V2MnCs2O6Br2 (Cmm2) by r2SCAN+U shifted to the HSE06 gap → photon energy hν at the 1 per micron onset of direct absorption 3.17 eV, calculated excess of the optical onset over the energy gap 0.02 eV, photon energy hν at the 10 per micron onset of direct absorption 4.57 eV, direct absorption coefficient at 589 nm 0.00 per μm, photovoltaic efficiency limit of a 0.5 μm film from direct optical transitions 2.2 %
InCo3Ti2 (P-3m1) by r2SCAN → 11 component of the elastic stiffness tensor in Voigt notation 287 GPa, 12 component of the elastic stiffness tensor in Voigt notation 98.7 GPa, 13 component of the elastic stiffness tensor in Voigt notation 93.9 GPa, 33 component of the elastic stiffness tensor in Voigt notation 282 GPa, 44 component of the elastic stiffness tensor in Voigt notation 86.9 GPa, 14 component of the elastic stiffness tensor in Voigt notation 12.8 GPa